Simulation summary

Y4SeTe5 [C2/m, no. 12], on the lattice of Y4STe5 by HSE -> calculated band gap Eg 0.00 eV
copper silver aluminum telluride CuAgAl2Te4 [P1, no. 1], +3% biaxial strain in the (001) plane by SCAN0 -> calculated band gap Eg 1.52 eV